DFT results

| crystal | space group | case | theory | remark | surface energy per unit area [J m⁻²] | observed |
|---|---|---|---|---|---|---|
| rh-indium oxide(0001) surface | - | 7.3 Å film | PBE+D3(BJ) | doubtful: it includes the strain energy of another functional's geometry | 1.34 | - |
| CuPt-type GaInP2(11-20) surface | - | 6.1 Å film | PW91 | doubtful: it includes the strain energy of another functional's geometry | 0.68 | - |
| AlGaIn2N4(010) surface | Cm, No. 8 | 8.4 Å film | PBE+D4 | doubtful: it includes the strain energy of another functional's geometry | 1.78 | - |
| Ag | Fm-3m | (001) surface, 8.1 Å film | PBEsol | - | 1.12 | Ag (Fm-3m): mean surface energy = 1.14 J/m² (crystal-vapour) |
| Pd2LaGe2(100) surface | I4/mmm, No. 139 | 6.5 Å film | PET-OMAD-S (machine-learned potential) | - | 1.11 | - |
| AlBN2(010) surface | Cm, No. 8 | 5.4 Å film | optB88-vdW | doubtful: it includes the strain energy of another functional's geometry | 1.82 | - |
| PdPt(100) surface | C2/m, No. 12 | 13.7 Å film | PET-OMAD-S (machine-learned potential) | - | 1.62 | - |
| zinc oxide (ZnO) | - | (10-10) surface plane, 11.4 Å film | r2SCAN | - | 1.12 | - |
| BaCaGa4P4 | P-3m1 | (11-20) surface, 5.9 Å film | revPBE | doubtful: it includes the strain energy of another functional's geometry | 0.72 | - |
| Hf3AlN | Cmcm | (110) surface, 9.5 Å film | PBEsol | - | 2.47 | - |
| InAl2Sb3 | Imm2 | (010) surface, 13.5 Å film | PBE+D3(BJ) | doubtful: it includes the strain energy of another functional's geometry | 0.74 | - |
| Al3Cu(010) surface | C2/m, No. 12 | 4.2 Å film | EAM (force field) | - | 1.29 | - |